{"formula": "aluminium nitride (AlN)", "case": "N-site S paired with Al-site Ti, charge +1, spin 1/2, about Cs symmetry, nucleus: S with 3 Al at 2.21 Å and 1 Ti at 2.36 Å, part of the defect, 2.36 Å from the atom with the most spin", "xc": "PBEsol on HSE06 geometries", "³³S NQCC [MHz]": 0.36, "∫(ρ↑ − ρ↓) dV over the atom's Voronoi cell [electrons]": 0.035}
{"formula": "C", "sg": "Fd-3m", "case": "S on C's site next to Si on C's site, charge -1, spin 1/2, about Cs symmetry, nucleus: S with 3 C at 1.72 to 1.97 Å and 1 Si at 1.93 Å, part of the defect, 1.97 Å from the atom with the most spin", "xc": "HSE06", "³³S NQCC [MHz]": -21.1, "EFG asymmetry parameter η": 0.31, "∫(ρ↑ − ρ↓) dV over the atom's Voronoi cell [electrons]": 0.250, "PAW-sphere s spin population of the atom [electrons]": 0.030, "p-orbital spin population in the atom's PAW sphere [electrons]": 0.141, "d-orbital spin population in the atom's PAW sphere [electrons]": 0.035}
{"formula": "monoclinic hafnium(IV) oxide", "sg": "#14", "case": "O-site N paired with O-site S, charge 0, spin 1/2, on the O site with 4 Hf at a mean 2.20 Å and the O site with 3 Hf at a mean 2.08 Å, about C1 symmetry, nucleus: S with 5 Hf at 2.43 to 3.07 Å, 1 N at 2.49 Å and 3 O at 2.62 to 2.72 Å, part of the defect, 2.49 Å from the atom with the most spin", "xc": "PBEsol on HSE06 geometries", "remark": "this charge is never the stable one", "³³S NQCC [MHz]": -18.6, "∫(ρ↑ − ρ↓) dV over the atom's Voronoi cell [electrons]": 0.374}
{"formula": "4H-SiC", "sg": "P63mc", "case": "Mg on Si's site next to S on C's site, 4H polytype, charge +1, spin 1/2, on the quasi-cubic site of C and the quasi-cubic site of Si, about C1 symmetry, nucleus: S with 3 Si at 2.16 to 2.17 Å and 1 Mg at 2.36 Å, part of the defect, 3.29 Å from the atom with the most spin", "xc": "HSE06", "³³S NQCC [MHz]": 12.4, "EFG asymmetry parameter η": 0.09, "∫(ρ↑ − ρ↓) dV over the atom's Voronoi cell [electrons]": 0.005, "PAW-sphere s spin population of the atom [electrons]": -0.001, "p-orbital spin population in the atom's PAW sphere [electrons]": 0.002, "d-orbital spin population in the atom's PAW sphere [electrons]": 0.001}
{"formula": "alpha-aluminum(III) oxide", "case": "O-site S, charge +1, spin 1/2, about C2 symmetry, nucleus: S with 4 Al at 2.13 to 2.28 Å, part of the defect and with the most spin", "xc": "r2SCAN on HSE06 geometries", "remark": "this charge is never the stable one", "³³S NQCC [MHz]": -37.2, "∫(ρ↑ − ρ↓) dV over the atom's Voronoi cell [electrons]": 0.599}
{"formula": "α-quartz silicon(IV) oxide", "case": "O-site S paired with Si-site Zr, charge +3, spin 1/2, about C1 symmetry, nucleus: S with 1 O at 1.58 Å and 1 Si at 2.34 Å, part of the defect and with the most spin", "xc": "r2SCAN on HSE06 geometries", "remark": "the sign means little, as η is near 1", "³³S NQCC [MHz]": 36.0}